Simulation summary

Compound & Method & Remark & Result \\
\hline
F-43m InP(100) on I41/a BaWO4(001) & r²SCAN+rVV10 & - & ideal work of separation 0.797 J m⁻²; minimum interfacial distance 2.37 Å; interface dipole barrier 0.992 eV \\
ZnSe(110)/Al$_2$TiO$_5$(010) stack & r²SCAN+rVV10 & - & ideal work of separation 0.364 J m⁻²; minimum interfacial distance 2.07 Å; interface dipole barrier -0.248 eV \\
Sn(101)/Nb$_3$Au(110) stack & r²SCAN+rVV10 & - & ideal work of separation 3.34 J m⁻²; minimum interfacial distance 2.81 Å; contact potential difference (CPD) 0.327 eV \\
Na(100)/Sr$_3$Ti$_2$O$_7$(001) stack & r²SCAN+rVV10 & this method failed a lab check: work of separation & ideal work of separation 0.507 J m⁻² \\